Simulation summary

We ran RPBE on rev-vdW-DF2 geometries on one Ru atom on free-standing monolayer 1H-TaS2 with one S vacancy in the upper face (remark: not checked against measurements) and found that its permeation barrier across the sheet, referenced to the lowest-energy site is 2.06 eV.
We ran DD-r2SCAN + one-dimensional multiphonon theory with HSE06 coupling on a complex of a substitutional B atom and a substitutional In atom in c-Si (net spin 1 μB at charge -1 and 0 μB at charge -2) (remark: the pair isn't bound at some charges; other routes probably dominate; such values missed their lab check badly, and real capture can be far faster) and found that its σ_n(T = 300 K) for direct multiphonon capture of an electron at a defect of charge -1 is 3.2e-19 cm².
We ran HSE06 on r2SCAN geometries on an In atom (bonded to 5 O at 2.04 to 2.33 Å) in a-In–Ga–Zn–O with cation ratio In:Ga:Zn = 3:1:2 (defect-free, quenched sample 2) (remark: such values missed their lab check, which had only other elements; a learned potential made the glass; the sign means little, as η is near 1) and found that its indium-115 quadrupolar coupling C_Q is -117 MHz.
We ran PBEsol on HSE06 geometries on a Fe atom occupying a Si lattice site in Si2N2O [No. 36] (charge -1, spin 5/2, about C1 symmetry, nucleus: Si with 1 O at 1.63 Å and 3 N at 1.67 to 1.74 Å, 2.98 Å from the atom with the most spin, mean of 2 alike) (remark: the isotropic part lacks core polarization) and found that its isotropic HFCC of ²⁹Si is -4.33 MHz and its axial component b of the ²⁹Si hyperfine tensor (A∥ = a + 2b) is -0.58 MHz.
When an isolated Mo adatom on single-layer MoTe2 is calculated with r2SCAN+rVV10 (remark: this method missed its lab check on metal adatoms; the adatom is metastable, as it's lower once it enters or rearranges the surface; functionals disagree on its spin), the energy of adsorption from the free atom (negative for stable adsorption) is -1.039 eV.
When the reaction MoO2Br2 → MoO2Br2* (in which the surface's N-H bond parts) on AlN(0001) with θ(NH2) = 0.75 and θ(NH3) = 0.25 per top-layer Al atom (1.00 nm² cell, gas at 10 Pa) is calculated with transition-state theory on rev-vdW-DF2//r2SCAN+rVV10 (remark: this method missed its lab check on sticking probabilities; includes a surface proton's move; the polar slab has an unscreened field; the product can fall back, so it assumes a further step that takes 1 s; with estimated vibrations), the log10 of the net rate per site in s⁻¹ at 150 °C, ignoring competing reactions is -8.1, the log10 of the net rate per site in s⁻¹ at 250 °C, ignoring competing reactions is -9.3, the log10 of the net rate per site in s⁻¹ at 350 °C, ignoring competing reactions is -10.1 and the log10 of the net rate per site in s⁻¹ at 450 °C, ignoring competing reactions is -10.7.
When CH3CCH/W(110) is calculated with detailed balance with unit sticking on optB88-vdW//rev-vdW-DF2 (remark: the same calculation in rev-vdW-DF2 missed its lab check on binding energies), the log10 of the thermal desorption rate constant k_des in s⁻¹ at 200 °C is -26.8, the log10 of the thermal desorption rate constant k_des in s⁻¹ at 300 °C is -19.1 and the log10 of the thermal desorption rate constant k_des in s⁻¹ at 400 °C is -13.6.
We ran DD-r2SCAN on a Be atom occupying a C lattice site in 4H-SiC (on the quasi-cubic site of C, net spin 3 μB at charge +1 and 2 μB at charge 0) (remark: one charge is never the lowest (negative U); the same atoms are lower as another defect; the spin is unsure) and found that its (+/0) CTL above the VBM is 1.25 eV and its (+/0) CTL below the CBM is 2.25 eV.
When m-phase Hf0.5Zr0.5O2 (P21/c) with a titanium content of 6.25% of all cations (clamped to the polar phase's (001) plane at -1% biaxial strain, in its own lowest orientation, one quasi-random Hf15Zr15Ti2O64 cell) is calculated with r2SCAN+rVV10 (remark: not checked against measurements), the direction-averaged clamped-strain static permittivity is 19.2, the static permittivity normal to the film at fixed strain, with its long axis along the film's normal and its twofold axis in the film's plane is 16.0, the mean high-frequency relative permittivity is 4.89, the minimum principal value of the static relative permittivity tensor at fixed strain is 15.5, the intermediate principal static κ at fixed strain is 20.7 and the maximum principal value of the clamped static dielectric tensor (constant strain) is 21.6.
When a surface Pd atom (bonded to 9 Pd, and to N of the adsorbate; 0.1 Å above the adsorbate-free surface's top heavy atom; one of 2 alike) beside the adsorbed product of the step SiMe3(NMe2) → SiMe3* + NMe2* on Pd(111) (clean surface) (coverage 0.95 per nm²) is calculated with r2SCAN ΔSCF on r2SCAN+rVV10 geometries (remark: its lab check passed, but had no case like this; the product may have lower forms), the palladium 3d5/2 electron binding energy below the Fermi level after calibration against a single experimental peak is 335.52 eV, the XPS chemical shift of Pd 3d5/2 from the substrate component is 0.44 eV, the initial-state part of BE(Pd 3d5/2) − BE(substrate Pd 3d5/2) is 0.35 eV and the core-hole screening contribution to the Pd 3d5/2 BE shift relative to the substrate signal is 0.09 eV.
When Ga_Al at the (111) intrinsic stacking fault in AlP [No. 216] (charge 0, relative to its site in the bulk) is calculated with HSE06 on r2SCAN geometries (VASP) (remark: not checked against measurements), the E_site at d = 0.4 Å from the fault center (cation-face side, hexagonal layer) is 0.008 eV, the segregation energy E_seg (negative if favourable) in locally hexagonal stacking, 2.8 Å from the fault centre on the anion-face side is 0.000 eV and the relative energy of the site in a cubic-stacked layer 5.9 Å from the fault centre towards the anion-terminated face is 0.001 eV.
When the gas-phase reaction [InCl2(SH)]2 → 2 InCl2(SH) is calculated with a collision-limit estimate on r2SCAN-D4//PBE0-D3(BJ) (remark: not checked against measurements), the upper bound on log10(k∞/s⁻¹) at 200 °C is 4.4, the upper bound on log10(k∞/s⁻¹) at 300 °C is 7.2 and the upper bound on log10(k∞/s⁻¹) at 400 °C is 9.1.
When monoclinic (P21/c) HfO2 with Si on 6.25% of the cation sites and uncompensated vacancies on 3.12% of the O sites (stress-free, one quasi-random Hf30Si2O62 cell) is calculated with r2SCAN+rVV10 (remark: not checked against measurements), the minimum pseudocubic lattice parameter is 5.091 Å, the intermediate pseudocubic lattice parameter is 5.117 Å and the long-axis lattice parameter of the pseudocubic cell is 5.300 Å.
We ran RPBE on clean C54-TiSi2(001) with adsorbed NH3 (coverage 0.64 per nm², intact) (remark: the thin slab distorts; the surface is metastable, as it has a lower form) and found that its length of the shortest adsorbate-to-surface N-Ti bond is 2.30 Å.
We ran CCSD(T)//ωB97X-D3(BJ) on the reaction AlH3(thf)(g) + e⁻ → AlH3⁻(g) + THF(g) (thf: tetrahydrofuran) (remark: not checked against measurements) and found that its reaction threshold energy from thermochemistry at 0 K is 0.72 eV.
When P replacing Al at the Σ7 (321) symmetric tilt boundary about [-111] in CsCl-type RuAl (one solute atom per 1.00 nm²) is calculated with RPBE (remark: not checked against measurements), the Rice-Wang strengthening energy per solute atom (positive = strengthening, negative = embrittling), solute in its most stable site on either fracture surface is -0.31 eV.
When polar orthorhombic (Pca21) ZrO2 with Ti on 9.38% of the cation sites (stress-free, one quasi-random Zr29Ti3O64 cell, single domain, axis 1 the long one and 3 along the polarization as counted from fluorite) is calculated with r2SCAN+rVV10, the e33 (clamped-ion) is 0.66 C/m², the e33 − e33^(0), with e33^(0) the clamped-ion term is -3.23 C/m² and the clamped-ion C33 is 430 GPa.
We ran DFT-r2SCAN on a complex of an As atom occupying a N lattice site and the Ga vacancy in wurtzite GaN [No. 186] (net spin 1 μB at charge 0 and 0 μB at charge -1) (remark: the same atoms are lower as another defect; it has rearranged away from the named sites; one charge is never the lowest (negative U); such energies were too low in their lab check) and found that its E_abs for electron photoemission to the conduction band from q = -1 (vertical) is 1.57 eV and its vertical emission energy for recombination of a valence band hole with the defect in charge state -1 is 0.79 eV.
We ran rev-vdW-DF2 on the reaction Al(CH3CH(CH2)CH3)F* → Al(CH3CH(CH2)CH3)* + F* on Al/Rh-terminated RhAl(110) (remark: this method missed its lab check) and found that its activation energy from the adsorbed reactant is 0.76 eV.
We ran RPBE//rev-vdW-DF2 on the reaction MoO2Cl2* + B* → MoO2Cl* + BCl* on Mo(321) (remark: only an estimate, as no saddle converged) and found that its activation energy relative to the separately adsorbed reactants is 1.24 eV.
We ran r2SCAN+rVV10 on r-TiO2 (rutile phase) ((110) film strained 50% of the way to the lattice of RuO2, space group Cmm2) (remark: not checked against measurements) and found that its calculated band gap is 2.24 eV.
We ran PBE0-D3(BJ) on r2SCAN+rVV10 geometries on the reaction P-O + HF → P-F + H-O of one molecule with one P-O bond in P-doped amorphous SiO2 (PSG) with eight Si atoms for every P atom (simulation cell Si32P4O74) (at one 1.58 Å bond picked for a low transition state, with the attacked P bonded to 4 O, and the leaving O to 1 P and 1 Si at an angle of 137° to the bond) (remark: the glass is a bond-switching model; the highest of 2 saddles; the H passes by way of another atom; a higher saddle may lie on the way) and found that its calculated gamma-point energy gap of the simulation cell at the TS geometry is 7.41 eV.
When a surface Ga atom (bonded to 3 O, and to O of the adsorbate; 1.0 Å below the adsorbate-free surface's top heavy atom) beside adsorbed atomic O on amorphous InGaZnO4 with 6.9 OH per nm² (coverage 0.86 per nm²) is calculated with r2SCAN ΔSCF on r2SCAN+rVV10 geometries (remark: its lab check passed, but had no case like this; one small patch, and a learned potential made the glass; the surface is metastable, as it has a lower form; a bond of the surface opens), the XPS chemical shift of Ga 2p3/2 from the substrate component is 0.42 eV, the initial-state part of BE(Ga 2p3/2) − BE(substrate Ga 2p3/2) is -0.09 eV and the core-hole screening contribution to the Ga 2p3/2 BE shift relative to the substrate signal is 0.51 eV.
When H2S adsorbed on TiN(111) with F occupying all sites of the next N layer (coverage 1.08 per nm², intact) is calculated with vdW-DF2 (remark: not checked against measurements; an idealized termination), the electronic adsorption energy ΔE_ads, exothermic negative is -0.16 eV.
When a B atom occupying a Ca lattice site in fluorite CaF2 is calculated with DFT-HSE06 (remark: this method missed its lab check on levels), the zero-phonon line (ZPL) for hole capture at q = -2 is 8.40 eV, the structural relaxation energy after a defect of charge -2 captures a hole is 1.94 eV, the mean phonon energy ħω for hole capture at q = -2 is 78 meV, the lower limit of the Huang-Rhys parameter for hole capture at q = -2 is 24.9, the classical hole capture barrier (q = -2) is 5.38 eV and the photoluminescence peak energy for radiative recombination of a valence-band hole with the defect in charge state -2 is 6.46 eV.
When gaseous La(NH2)3 (name: triamidolanthanum) is calculated with binary-encounter-Bethe (BEB) theory on Hartree-Fock orbitals with an ωB97M-V threshold (remark: not checked against measurements; Hartree-Fock's electronic state may differ from DFT's), the maximum total ionisation cross section by electron impact is 13.8 Å² and the electron energy at the ionization cross section maximum is 74 eV.
When a Mo interstitial in zinc-blende InP is calculated with DFT-HSE06 (remark: a lower state may be missing; less sure for a partly filled d or f shell; this method missed its lab check), the (2+/+) CTL above the VBM is 0.49 eV and the (2+/+) CTL below the CBM is 0.92 eV.
When the reaction [I]* + Hf(NMe2)4 → NMe2* + [I]Hf(NMe2)3 (Hf(NMe2)4 = tetrakis(dimethylamido)hafnium) at a full inhibitor layer of iodoethane (bound by EtI → C2H5* + I*; 1.7 per nm²), less one molecule per cell, on amorphous HfO2 with 6.7 OH per nm² (1.19 nm² cell, gas at 10 Pa) is calculated with transition-state theory on ωB97M-V//r2SCAN+rVV10 (remark: not checked against measurements; from a constrained structure, not a true saddle; in the adsorbed product the ligand only bridges to the surface; one patch of a glass that a learned potential made; other bonds change too; the constraint may raise the top; the separated products may be too high; with estimated vibrations), the log10 of the net rate per site in s⁻¹ at 150 °C, ignoring competing reactions is -3.3, the log10 of the net rate per site in s⁻¹ at 250 °C, ignoring competing reactions is -2.8 and the log10 of the net rate per site in s⁻¹ at 350 °C, ignoring competing reactions is -3.3.
When PdY [No. 63] (r2SCAN structure, axes a < c < b) is calculated with r2SCAN + Boltzmann transport with a constant mean free path (remark: not checked against measurements), the transverse orbital magnetoresistance Δρ/ρ at Bλ = 100 T nm (averaged over three axes) is 0.60 %, the transverse orbital magnetoresistance Δρ/ρ at Bλ = 1000 T nm (averaged over three axes) is 23 %, the ordinary (orbital) longitudinal magnetoresistance averaged over three axes at a field–mean-free-path product of 100 T nm is 0.30 % and the ordinary (orbital) longitudinal magnetoresistance averaged over three axes at a field–mean-free-path product of 1000 T nm is 12 %.
We ran r2SCAN+rVV10 on the reaction Al* + 3 F* + 2 pyridine(g) → Al vacancy + AlF3(py)2(g) (py = pyridine) at a top Al atom (originally bonded to 2 O and 2 F) on amorphous Al2O3 film surface carrying 7.2 fluorine atoms per nm² (1.11 nm² cell) (remark: not checked against measurements; one patch of a glass that a learned potential made; the surface is metastable, as it has a lower form) and found that its ΔE_overall per atom removed is 0.42 eV.
We ran RPBE ΔSCF on r2SCAN+rVV10 geometries on a surface Ru atom (bonded to H, O and 9 Ru, and to B of the adsorbate; 1.0 Å below the adsorbate-free surface's top heavy atom; one of 2 alike) beside reacted B2H6 (split into B2H5 (on Ru) and H (on Ru)) on (2×2)-O_hcp/Ru(0001) at θ_O = 0.25 (coverage 0.99 per nm²) (remark: its lab check passed, but had no case like this; other products may be lower) and found that its ruthenium 3d5/2 electron binding energy below the Fermi level after calibration against a single experimental peak is 280.25 eV and its XPS chemical shift of Ru 3d5/2 from the substrate component is 0.26 eV.
When wurtzite AlN with Mg on 4.17% of the cation sites and Ge on 4.17% of the cation sites (stress-free, one quasi-random Al44Mg2Ge2N48 cell) is calculated with DFT (LDA), the basal-plane static dielectric constant at fixed strain is 8.15 and the static dielectric constant parallel to c at constant strain, ε_∥^S is 9.61.